DFT results

Calculations on ordered GeSe0.5S0.5 (R3m) (calculated at 300 K) with r2SCAN+rVV10 yield a κph ∥ a of 2.5 W/m·K, a κL along b of 2.5 W/m·K and a LTC along the c-axis of 0.36 W/m·K. Calculations on D019 MoCo3 (P6_3/mmc) (calculated at 600 K) with DFT-r2SCAN (remark: metallic, and in good metals electrons carry most of the heat; the lattice part leaves out scattering by electrons, so may be too high) yield a κph ∥ a of 11 W/m·K, a κL along b of 11 W/m·K and a LTC along the c-axis of 16 W/m·K.